Crystal; Case; Method; Remark; ΔH(298 K) relative to separated reactants [kJ/mol]
the reactant complex of the gas-phase abstraction Al(CH3)3 + F → Al(CH2)(CH3)2 + HF; doublet; r²SCAN-D4//ωB97X-D3(BJ); not checked against measurements; -371.9
the product complex of the gas-phase protolysis RuH(O)F3 + H2 → RuH2(O)F2 + HF; singlet; PW6B95-D3(BJ)//ωB97X-D3(BJ); "not checked against measurements; a species has a lower, rearranged form"; -71.3
the reactant complex of the gas-phase oxidative addition MoCl4 + Cl2 → MoCl6; triplet; PBE0-D3(BJ)//ωB97X-D3(BJ); not checked against measurements; -14.0
pre-reaction complex of the gas-phase protolysis TaCl5 + CH3CH2OH → Ta(CH3CH2O)Cl4 + HCl; calculated as a singlet; r²SCAN-D4//ωB97X-D3(BJ); not checked against measurements; -88.4
product complex (PC) for the ligand exchange IrCl3(g) + Al(C2H5)3(g) → Ir(C2H5)Cl2(g) + Al(C2H5)2Cl(g); triplet state; PW6B95-D3(BJ)//ωB97X-D3(BJ); "not checked against measurements; strong spin-orbit coupling is left out"; -294.4
pre-reaction complex of the gas-phase protolysis RhCl3 + CH3SH → Rh(CH3S)Cl2 + HCl; calculated as a singlet; ωB97M-V//ωB97X-D3(BJ); "not checked against measurements; a ground state's spin is unsure"; -146.6
pre-reaction complex of the gas-phase protolysis SiHCl(OH)2 + H2O → SiH(OH)3 + HCl; calculated as a singlet; ωB97M-V//ωB97X-D3(BJ); not checked against measurements; -28.0
the reactant complex of the gas-phase ligand exchange RuH2Cl2 + AlH3 → RuH3Cl + AlH2Cl; triplet; ωB97M-V//ωB97X-D3(BJ); not checked against measurements; -77.4